## clean m-HfO₂(-111), Hf atom (in C4H12HfN2; bonded to 2 N, and to 3 O of the surface) of the adsorbed product of the step Hf(NMe2)3* → Hf(NMe2)2* + NMe2* (earlier: Hf(NMe2)4 dissociates at its bond to NMe2), at a coverage of 0.76/nm²
r2SCAN on r2SCAN+rVV10 geometries results
remark: the product may have lower forms
Bader charge of Hf (ground state): 2.43 e
Bader charge of Hf (with the core hole, counting its charge): 2.49 e
adsorbate's gain of Bader electrons with the core hole (which overstates the charge transfer): 0.46

## oxidation of the Ge–Ge bond in the germanium cluster model Ge(OH)₂F–GeH₃ by HO₂⁻ in aqueous solution, 3 more waters included explicitly, 1 mol dm⁻³ etchant, oxidation proceeds stepwise
ωB97M-V/SMD//B3LYP-D4 results
remark: this method missed its lab check; the change with temperature is unreliable; probably too high, as this functional overestimates saddles with a long O-O bond; ωB97M-V's barriers for Ge and SiGe are far above those from measured etch rates
Gibbs energy barrier at 80 °C (largest rise from the reactants or any minimum reached first): 82.1 kJ/mol
log10 of the Eyring rate per bond in s⁻¹ (80 °C, 1 mol/L of etchant): 0.7